With RPBE on rescaled r²SCAN geometries, we obtain for the point defect B_{i} in Ni2Al3 in P-3m1, No. 164 (another low site, B takes a site of Ni and pushes that atom out, B next to 8 Al and 3 Ni, host Ni displaced off the lattice sites, 0.23 Å from the nearest ideal Ni site) (remark: not checked against measurements; the lowest interstitial has a host atom off its site, which may take a high barrier to reach) an energy above the r2SCAN ground-state configuration (B coordinated by 8 Al and 3 Ni, host Ni displaced from its lattice position, ZPE not included) of 0.04 eV. With r²SCAN+rVV10 on rescaled r²SCAN geometries, we obtain for interstitial He in Pt in Fm-3m (another low site, He next to 6 Pt, 1.97 Å from the nearest ideal Pt site) (remark: not checked against measurements; run without spin, though r2SCAN would give the crystal moments) a relative energy E_rel with respect to the site most favoured by r2SCAN (He with 2 neighbouring Pt, no zero-point correction) of 0.00 eV.